bilayer InSe (parallel, AbbA BccB stacking), biaxially strained by -2%, stacking written from the bottom layer up, anion sites capitalized; rev-vdW-DF2 (remark: not checked against measurements; sensitive to the choice of valence shells); vertical distance between the nearest atomic planes of adjacent layers: 3.053 angstrom
antiparallel bilayer of GaSe-type AlTe on InSe in AbbA BaaB stacking, bottom-up stacking notation, uppercase anions, strained into a commensurate 1×1 cell; r2SCAN+rVV10 (remark: not checked against measurements); vertical distance between the nearest atomic planes of adjacent layers: 3.391 angstrom; electrostatic potential of the top vacuum region relative to the bottom one: 107.6 mV; interlayer shear mode of rigid layers: 12.1 cm⁻¹; rigid-layer breathing mode frequency: 23.7 cm⁻¹; electron transfer from the bottom layer to the top layer: -2.70 ×10¹² cm⁻²
a bilayer of WSSe (S-W-Se from the bottom) in AbA BaB stacking, sites lettered from the bottom, anions in capitals; rev-vdW-DF2 (remark: not checked against measurements; sensitive to the choice of valence shells); vertical distance between the nearest atomic planes of adjacent layers: 3.115 angstrom
polar AbA BcB configuration of parallel bilayer MoS$_{2}$, P$_{⊥}$ = 4 GPa, sites bottom → top, anions uppercase; DFT-LDA (remark: not checked against measurements); vertical distance between the nearest atomic planes of adjacent layers: 2.597 angstrom; electrostatic potential of the top vacuum region relative to the bottom one: -137.0 mV; interlayer shear mode of rigid layers: 38.5 cm⁻¹; rigid-layer breathing mode frequency: 61.0 cm⁻¹; energy splitting of the two highest occupied bands at K: 158 meV; average electrostatic potential at the top-layer atoms relative to the bottom-layer atoms: -132.1 mV
a parallel bilayer of SnS2 on H-MoTe2 in AbA BcA stacking, sites lettered from the bottom, anions in capitals, strained to a common lattice; rev-vdW-DF2 (remark: not checked against measurements; sensitive to the choice of valence shells); vertical distance between the nearest atomic planes of adjacent layers: 3.108 angstrom
bilayer of WSSe (S-W-Se from the bottom) on MoSSe (S-Mo-Se from the bottom) in AbA BcB stacking, bottom-up stacking notation, uppercase anions, strained into a commensurate 1×1 cell; optB86b-vdW (remark: not checked against measurements; sensitive to the choice of valence shells); vertical distance between the nearest atomic planes of adjacent layers: 3.102 angstrom
antiparallel bilayer HfSe$_{2}$ with AbC AcB stacking, P$_{⊥}$ = 1 GPa, sites bottom → top, anions uppercase; optB86b-vdW (remark: not checked against measurements; sensitive to the choice of valence shells); vertical distance between the nearest atomic planes of adjacent layers: 2.982 angstrom
AbA BcB stacking state of parallel-aligned bilayer H-MoTe$_{2}$, biaxially strained by -2%, stacking written from the bottom layer up, anion sites capitalized; rev-vdW-DF2 (remark: not checked against measurements; sensitive to the choice of valence shells); vertical distance between the nearest atomic planes of adjacent layers: 3.489 angstrom
MoSSe/MoSe$_{2}$ heterobilayer with AbA BaB stacking (MoSSe on top, Se-Mo-S from bottom to top), bottom-up stacking notation, uppercase anions, strained into a commensurate 1×1 cell; r2SCAN+rVV10 (remark: not checked against measurements); vertical distance between the nearest atomic planes of adjacent layers: 3.271 angstrom; electrostatic potential of the top vacuum region relative to the bottom one: -731.3 mV; interlayer shear mode of rigid layers: 18.1 cm⁻¹; rigid-layer breathing mode frequency: 31.2 cm⁻¹; electron transfer from the bottom layer to the top layer: -0.01 ×10¹² cm⁻²
WSSe/WSe$_{2}$ heterobilayer with AbA BaB stacking (WSSe on top, S-W-Se from bottom to top), bottom-up stacking notation, uppercase anions, strained into a commensurate 1×1 cell; optB86b-vdW (remark: not checked against measurements; sensitive to the choice of valence shells); vertical distance between the nearest atomic planes of adjacent layers: 3.123 angstrom
bilayer of α-In2Se3-type Ga2S3 (fourfold side down) in AbBcA CaAbC stacking, stacking listed bottom to top, anions in uppercase; r2SCAN+rVV10; vertical distance between the nearest atomic planes of adjacent layers: 3.184 angstrom; interlayer shear mode of rigid layers: 15.3 cm⁻¹; rigid-layer breathing mode frequency: 29.3 cm⁻¹
MoSSe/WSe$_{2}$ heterobilayer with AbA BaB stacking (MoSSe on top, Se-Mo-S from bottom to top), bottom-up stacking notation, uppercase anions, strained into a commensurate 1×1 cell; DFT-LDA (remark: not checked against measurements); vertical distance between the nearest atomic planes of adjacent layers: 3.066 angstrom; electrostatic potential of the top vacuum region relative to the bottom one: -755.3 mV; interlayer shear mode of rigid layers: 20.8 cm⁻¹; rigid-layer breathing mode frequency: 31.7 cm⁻¹
single-layer WSe$_{2}$ capped with one H-MoSTe layer (S-Mo-Te, Te outermost) in AbA-BaB stacking order, bottom-up stacking notation, uppercase anions, strained into a commensurate 1×1 cell; r2SCAN+rVV10 (remark: not checked against measurements); vertical distance between the nearest atomic planes of adjacent layers: 3.165 angstrom; electrostatic potential of the top vacuum region relative to the bottom one: 1423.4 mV; interlayer shear mode of rigid layers: 15.2 cm⁻¹; rigid-layer breathing mode frequency: 28.7 cm⁻¹; electron transfer from the bottom layer to the top layer: 3.40 ×10¹² cm⁻²
a parallel bilayer of BN in Ab Bc stacking, at +1% biaxial strain, sites lettered from the bottom, anions in capitals; DFT-LDA (remark: not checked against measurements); vertical distance between the nearest atomic planes of adjacent layers: 3.221 angstrom; electrostatic potential of the top vacuum region relative to the bottom one: 159.6 mV; interlayer shear mode of rigid layers: 37.9 cm⁻¹; rigid-layer breathing mode frequency: 82.2 cm⁻¹; average electrostatic potential at the top-layer atoms relative to the bottom-layer atoms: 155.2 mV
antiparallel bilayer SnS$_{2}$ with AbC AcB stacking, stacking listed bottom to top, anions in uppercase; rev-vdW-DF2 (remark: not checked against measurements; sensitive to the choice of valence shells); vertical distance between the nearest atomic planes of adjacent layers: 2.937 angstrom
parallel two-layer stack with HfS$_{2}$ (AbC) below and PtS$_{2}$ (AbC) above, bottom-up stacking notation, uppercase anions, strained into a commensurate 1×1 cell; rev-vdW-DF2 (remark: not checked against measurements; sensitive to the choice of valence shells); vertical distance between the nearest atomic planes of adjacent layers: 2.824 angstrom
antiparallel bilayer HfS$_{2}$ with AbC AcB stacking, stacking listed bottom to top, anions in uppercase; optB86b-vdW (remark: not checked against measurements; sensitive to the choice of valence shells); vertical distance between the nearest atomic planes of adjacent layers: 3.027 angstrom
monolayer HfSe$_{2}$ on monolayer GaSe (parallel, AbbA BcA stacking), bottom-up stacking notation, uppercase anions, strained into a commensurate 1×1 cell; r2SCAN+rVV10 (remark: not checked against measurements); vertical distance between the nearest atomic planes of adjacent layers: 3.213 angstrom; electrostatic potential of the top vacuum region relative to the bottom one: -50.4 mV; interlayer shear mode of rigid layers: 13.4 cm⁻¹; rigid-layer breathing mode frequency: 26.2 cm⁻¹; electron transfer from the bottom layer to the top layer: 1.19 ×10¹² cm⁻²
bilayer of α-In2Se3 (fourfold side down) in AbBcA BcCaB stacking, stacking listed bottom to top, anions in uppercase; DFT-LDA (remark: not checked against measurements; rough, as the gap is nearly or fully closed; a layer's own planes slip at some shifts, so it may keep its form only by symmetry); vertical distance between the nearest atomic planes of adjacent layers: 2.758 angstrom; electrostatic potential of the top vacuum region relative to the bottom one: -2088.3 mV; interlayer shear mode of rigid layers: 15.4 cm⁻¹; rigid-layer breathing mode frequency: 22.0 cm⁻¹